Within MACE-MPA-0 (machine-learned potential), rhombohedral Al₂O₆PtSn in R3 is found to have a volume of 10.7 Å³ per atom.
Within DFT (PBEsol), Ni4AgGa in Cmmm is found to have a volume of 11.9 Å³ per atom.